Calculated properties

Within PBEsol, CoMnS$_2$ (R$\bar{3}$m) (on the lattice of FeCoS2) is found to have a theoretical energy band gap of 0.00 eV.
In experiments on GaInO3 (β-Ga2O3 type, C2/m), the band gap is 3.3 eV (approximate). Within GW (G0W0@PBE), GaInO$_3$ (R32) is found to have a theoretical min. direct gap of 2.782 eV.
Cu$_2$InRbO$_4$ (Amm2) was studied in PBEsol, where its average volume per atom equals 13.7 A^3/atom.
Within rev-vdW-DF2, VHfS$_4$ (P$\bar{3}$m1) (-2.4% biaxial strain in the (0001) plane) is found to have an average volume per atom of 18.8 A^3/atom.
Within LDA, alpha-cristobalite-like carbon dioxide is found to have a m$_h$* (harmonic average over directions) of 1.403 m_e.
AlInSc$_2$N$_4$ (R$\bar{3}$m) was studied in PET-OMat-S+D3(BJ) (machine-learned potential), where its formation energy equals -1.30 eV atom⁻¹.
Within HSE06@PBE, a two-dimensional crystal of ordered Sn$_{0.5}$Ge$_{0.5}$S (+0.75% uniaxial strain in its plane, at right angles to a shortest lattice vector) is found to have an ionization energy of 5.09 eV.
PbSi5N8 (R-3m) was studied in PBEsol, where its wavenumber of the lowest-lying optical phonon at the Brillouin zone centre (negative if imaginary) equals 122.6 cm^-1.
As measured, CrTe (NiAs type, P63/mmc) has an ordered moment of 2.45 μB (for Cr). chromium(II) telluride (CrTe) (Fm$\bar{3}$m) was studied in r2SCAN, where its elastic stiffness coefficient c$_{12}$ equals 27.65 GPa, its elastic stiffness coefficient c$_{44}$ equals 24.14 GPa, its maximum local spin moment equals 3.952 μ_B, its Voigt-Reuss-Hill Poisson ratio ν$_{VRH}$ equals 0.277, its longitudinal wave speed c$_L$ in a polycrystal equals 4.178 km s⁻¹ and its aggregate shear-wave velocity V$_S$ equals 2.321 km s⁻¹.
ordered Ga$_{0.5}$Al$_{0.5}$Sb (P$\bar{4}$m2) was studied in LDA, where its average volume per atom equals 28.1 A^3/atom.
CdSn$_5$O$_6$ (P4mm) was studied in rev-vdW-DF2, where its average volume per atom equals 18.1 A^3/atom.
PdPt$_3$GeSi$_3$ (Pm) was studied in PBE, where its shortest Ge–neighbor distance in the first coordination shell equals 2.520 Å and its longest Ge bond length in the first coordination shell equals 2.941 Å.
Within r2SCAN, SnNbZr$_2$Te$_8$ (P2/m) is found to have a DOS within ~0.4 eV of E$_F$ of 0.364 states/eV per atom.
MoZrO$_5$ (I4mm) (at 4 GPa) was studied in SevenNet-l3i5 (machine-learned potential), where its average volume per atom equals 19.5 A^3/atom.
Within LDA, a two-dimensional crystal of VSSe (-0.5% biaxial strain in its plane) (remark: doubtful) is found to have a strain-induced change in total energy of 0.402 meV atom⁻¹ and a mean in-plane 2D stress (positive = tensile) of -0.503 N/m.
GaAl$_5$N$_6$ (P4/mmm) (on the lattice of Al5InN6) was studied in BLYP (remark: doubtful), where its m$_h$* (harmonic average over directions) equals 0.616 m_e.
ordered FeSe$_{0.5}$Te$_{0.5}$ (P$\bar{3}$m1) was studied in PBE, where its net magnetic moment μ equals 1.10 μB/atom.
Within rev-vdW-DF2, manganese dichloride (MnCl$_2$) (C2/m) is found to have an average volume per atom of 22.2 A^3/atom.
AgLaSeTe (R3m) was studied in PBE+D3(BJ) (remark: doubtful: the cell's symmetry or starting geometry may have kept it from a lower structure), where its average volume per atom equals 27.5 A^3/atom.
Within PBEsol, cubic perovskite CsCaF3 (Pm-3m) (remark: doubtful) is found to have a m$_h$* (harmonic average over directions) of 3.429 m_e.
Within PBE, ordered GaAs$_{0.25}$Sb$_{0.75}$ (Amm2) (Amm2 order with 42% unlike pairs) is found to have an average volume per atom of 28.4 A^3/atom.
Within PBEsol, ordered Ge$_{0.5}$Si$_{0.5}$O$_2$ (P2$_1$) (at 2 GPa) is found to have a CBM effective mass of 0.53 m_e.
Sn$_2$K$_2$Si$_2$O$_7$ (P$\bar{3}$m1) was studied in SevenNet-0 (machine-learned potential), where its VRH shear modulus G equals 24.56 GPa, its Young's modulus (Voigt–Reuss–Hill average) equals 62.04 GPa, its Voigt-Reuss-Hill Poisson ratio ν$_{VRH}$ equals 0.263, its longitudinal wave speed c$_L$ in a polycrystal equals 4.523 km s⁻¹, its aggregate shear-wave velocity V$_S$ equals 2.564 km s⁻¹ and its Debye temperature (elastic) equals 333.1 K.
Sn2GeC (P-4m2) was studied in PET-MAD-S 1.6 (machine-learned potential), where its incompressibility equals 80 GPa.